Calculated properties

| crystal | space group | case | functional | result |
|---|---|---|---|---|
| orthorhombic Ir4GeSi3 | #26 | - | SevenNet-0 (machine-learned potential) | compression modulus 131 GPa |
| trigonal Al3Ga2InN6 | #156 | (11-20) in-plane biaxial strain of -2.4% | GGA-PBEsol | cell volume per atom 11 A^3/atom |
| trigonal CuZnRb2Cl6 | #164 | - | HSE | total magnetic moment per atom 0.1 μ_B/atom |
| Mg2HgIn2Pb | Pm | - | DFT-LDA | calculated E_gap 0.0 eV |
| trigonal Sn3Zr2S5Se5 | #156 | - | DFT-LDA | cell volume per atom 23 A^3/atom |
| monoclinic GeSi3C3Sn | #6 | - | GGA-PBEsol | cell volume per atom 15 A^3/atom |
| rhombohedral SnCd5 | #155 | - | LAK | calculated E_gap 0.0 eV |
| orthorhombic WHfO5 | #25 | - | r²SCAN | longest O–X distance (X = first-shell neighbor) 2.119 Å |